Simulation summary

| crystal | case | functional | remark | ΔE of passivation with a N2 molecular reference at E_F = E_midgap(1L WS2), negative = exothermic [eV] | passivation reaction energy (negative if exothermic) from NH3, releasing 3/2 H2 (Fermi level at mid-gap of monolayer WS2) [eV] |
|---|---|---|---|---|---|
| an S vacancy with added N near the interface of amorphous HfO2 on monolayer WS2 | 1.5 Å into the monolayer WS2 from interface 1 | HSE06+D3(BJ) | one site in one model; not checked against measurements | -1.79 | -0.67 |